formula & space group & system & functional & remark & result \\
\hline
Zr2TiGa & P4/mmm & - & PBEsol+DMFT & - & highest long-lived on-site d-electron moment in the paramagnetic (PM) phase 0.252 Bohr magnetons; maximum equal-time d-shell moment 1.661 Bohr magnetons; quasiparticle mass enhancement 1/Z 1.116 \\
VW$_{7}$ & P4/mmm & - & PBEsol+DMFT & - & highest long-lived on-site d-electron moment in the paramagnetic (PM) phase 0.000 Bohr magnetons; maximum equal-time d-shell moment 1.780 Bohr magnetons; quasiparticle mass enhancement 1/Z 1.040 \\
BrCs$_{2}$F$_{5}$KMo & I4mm & under biaxial strain of +3% in the (001) plane & PBEsol+DMFT & - & highest long-lived on-site d-electron moment in the paramagnetic (PM) phase 2.859 Bohr magnetons; maximum equal-time d-shell moment 2.967 Bohr magnetons \\
C$_{5}$V$_{2}$W$_{3}$ & Amm2 & - & PBEsol+DMFT & - & highest long-lived on-site d-electron moment in the paramagnetic (PM) phase 0.173 Bohr magnetons; maximum equal-time d-shell moment 1.739 Bohr magnetons; quasiparticle mass enhancement 1/Z 1.102 \\
Ca2RuIrGaSi & Pmm2 & - & PBEsol+DMFT & - & highest long-lived on-site d-electron moment in the paramagnetic (PM) phase 0.033 Bohr magnetons; maximum equal-time d-shell moment 1.387 Bohr magnetons; quasiparticle mass enhancement 1/Z 1.043 \\
HfFe5 & P2/m & - & PBEsol+DMFT & - & highest long-lived on-site d-electron moment in the paramagnetic (PM) phase 2.043 Bohr magnetons; maximum equal-time d-shell moment 2.480 Bohr magnetons \\
RhW & Pmma & - & PBEsol+DMFT & - & highest long-lived on-site d-electron moment in the paramagnetic (PM) phase 0.053 Bohr magnetons; maximum equal-time d-shell moment 1.274 Bohr magnetons; quasiparticle mass enhancement 1/Z 1.041 \\
Fe$_{5}$Ge$_{2}$Mo & P$\bar{4}$m2 & - & PBEsol+DMFT & - & highest long-lived on-site d-electron moment in the paramagnetic (PM) phase 1.748 Bohr magnetons; maximum equal-time d-shell moment 2.335 Bohr magnetons \\
Nb4Ni4SiGe3 & I4mm & - & PBEsol+DMFT & - & highest long-lived on-site d-electron moment in the paramagnetic (PM) phase 0.115 Bohr magnetons; maximum equal-time d-shell moment 1.731 Bohr magnetons; quasiparticle mass enhancement 1/Z 1.263 \\
Pt$_{2}$Se$_{5}$TeTi & Cm & external pressure of 6 GPa & PBEsol+DMFT & - & highest long-lived on-site d-electron moment in the paramagnetic (PM) phase 0.086 Bohr magnetons; maximum equal-time d-shell moment 1.508 Bohr magnetons; quasiparticle mass enhancement 1/Z 1.046 \\
InRu$_{2}$Ti & Fm$\bar{3}$m & - & PBEsol+DMFT & - & highest long-lived on-site d-electron moment in the paramagnetic (PM) phase 0.126 Bohr magnetons; maximum equal-time d-shell moment 1.518 Bohr magnetons; quasiparticle mass enhancement 1/Z 1.178 \\
Au$_{4}$V & Fmmm & - & PBEsol+DMFT & - & highest long-lived on-site d-electron moment in the paramagnetic (PM) phase 1.553 Bohr magnetons; maximum equal-time d-shell moment 2.431 Bohr magnetons; quasiparticle mass enhancement 1/Z 2.348 \\
Si$_{2}$TiZr$_{2}$ & P4/mbm & - & PBEsol+DMFT & - & highest long-lived on-site d-electron moment in the paramagnetic (PM) phase 0.412 Bohr magnetons; maximum equal-time d-shell moment 1.656 Bohr magnetons; quasiparticle mass enhancement 1/Z 1.194 \\
CNRuW & I4$_{1}$md & - & PBEsol+DMFT & - & highest long-lived on-site d-electron moment in the paramagnetic (PM) phase 0.117 Bohr magnetons; maximum equal-time d-shell moment 1.577 Bohr magnetons; quasiparticle mass enhancement 1/Z 1.107 \\
NiO$_{6}$P$_{2}$ & C2/m & constrained to the NiV$_{2}$O$_{6}$ lattice & PBEsol+DMFT & - & highest long-lived on-site d-electron moment in the paramagnetic (PM) phase 1.859 Bohr magnetons; maximum equal-time d-shell moment 1.898 Bohr magnetons \\
Ta3Cr & Pm-3n & - & PBEsol+DMFT & - & highest long-lived on-site d-electron moment in the paramagnetic (PM) phase 1.297 Bohr magnetons; maximum equal-time d-shell moment 2.436 Bohr magnetons; quasiparticle mass enhancement 1/Z 1.793 \\
CsCl-type CoHf & - & - & PBEsol+DMFT & - & highest long-lived on-site d-electron moment in the paramagnetic (PM) phase 0.498 Bohr magnetons; maximum equal-time d-shell moment 1.495 Bohr magnetons; quasiparticle mass enhancement 1/Z 1.738 \\
Heusler Co$_{2}$MnSb & - & external pressure of 3 GPa & PBEsol+DMFT & - & highest long-lived on-site d-electron moment in the paramagnetic (PM) phase 3.572 Bohr magnetons; maximum equal-time d-shell moment 3.711 Bohr magnetons \\
MgLaNi2P2 & P-3m1 & -1.5% biaxial strain in the (11-20) plane & PBEsol+DMFT & - & highest long-lived on-site d-electron moment in the paramagnetic (PM) phase 0.056 Bohr magnetons; maximum equal-time d-shell moment 0.947 Bohr magnetons; quasiparticle mass enhancement 1/Z 1.203 \\
Fe$_{3}$Ge & Pm$\bar{3}$m & under biaxial strain of +1.6% in the (001) plane & PBEsol+DMFT & - & highest long-lived on-site d-electron moment in the paramagnetic (PM) phase 1.963 Bohr magnetons; maximum equal-time d-shell moment 2.408 Bohr magnetons \\
GaMn$_{6}$Si$_{3}$Sn$_{2}$ & Cmmm & external pressure of 16 GPa & PBEsol+DMFT & - & highest long-lived on-site d-electron moment in the paramagnetic (PM) phase 0.904 Bohr magnetons; maximum equal-time d-shell moment 2.076 Bohr magnetons; quasiparticle mass enhancement 1/Z 1.774 \\
Sc4MoAl3 & I4/mmm & - & PBEsol+DMFT & - & highest long-lived on-site d-electron moment in the paramagnetic (PM) phase 0.087 Bohr magnetons; maximum equal-time d-shell moment 1.670 Bohr magnetons; quasiparticle mass enhancement 1/Z 1.031 \\
CoCu5 & P4/mmm & on the lattice of CoPt5 & PBEsol+DMFT & - & highest long-lived on-site d-electron moment in the paramagnetic (PM) phase 1.838 Bohr magnetons; maximum equal-time d-shell moment 1.945 Bohr magnetons \\
CoMoNb$_{2}$ & P4/mmm & +1.2% [001] uniaxial strain & PBEsol+DMFT & - & highest long-lived on-site d-electron moment in the paramagnetic (PM) phase 0.666 Bohr magnetons; maximum equal-time d-shell moment 1.739 Bohr magnetons; quasiparticle mass enhancement 1/Z 1.657 \\
CuF$_{2}$O$_{2}$Sr$_{2}$ & I4/mmm & - & PBEsol+DMFT & - & highest long-lived on-site d-electron moment in the paramagnetic (PM) phase 0.776 Bohr magnetons; maximum equal-time d-shell moment 0.908 Bohr magnetons \\
CrSe$_{4}$Te$_{2}$W$_{2}$ & P3m1 & -3.6% [0001] uniaxial strain & PBEsol+DMFT & not the ground state & highest long-lived on-site d-electron moment in the paramagnetic (PM) phase 0.230 Bohr magnetons; maximum equal-time d-shell moment 2.124 Bohr magnetons \\
Al$_{5}$Ti & Amm2 & - & PBEsol+DMFT & - & highest long-lived on-site d-electron moment in the paramagnetic (PM) phase 0.261 Bohr magnetons; maximum equal-time d-shell moment 1.683 Bohr magnetons; quasiparticle mass enhancement 1/Z 1.139 \\
Nb$_{2}$Si$_{2}$Ti & P4/mbm & - & PBEsol+DMFT & - & highest long-lived on-site d-electron moment in the paramagnetic (PM) phase 0.082 Bohr magnetons; maximum equal-time d-shell moment 1.718 Bohr magnetons; quasiparticle mass enhancement 1/Z 1.115 \\
FeCo2Ir6 & P-31m & - & PBEsol+DMFT & not the ground state & highest long-lived on-site d-electron moment in the paramagnetic (PM) phase 2.013 Bohr magnetons; maximum equal-time d-shell moment 2.502 Bohr magnetons \\
Cr6N & P-31m & - & PBEsol+DMFT & - & highest long-lived on-site d-electron moment in the paramagnetic (PM) phase 0.377 Bohr magnetons; maximum equal-time d-shell moment 2.087 Bohr magnetons; quasiparticle mass enhancement 1/Z 1.476 \\
Ni$_{3}$O$_{5}$Se & R3 & - & PBEsol+DMFT & - & highest long-lived on-site d-electron moment in the paramagnetic (PM) phase 1.846 Bohr magnetons; maximum equal-time d-shell moment 1.896 Bohr magnetons \\
Ni3PdO4 & Fmmm & - & PBEsol+DMFT & - & highest long-lived on-site d-electron moment in the paramagnetic (PM) phase 1.806 Bohr magnetons; maximum equal-time d-shell moment 1.865 Bohr magnetons \\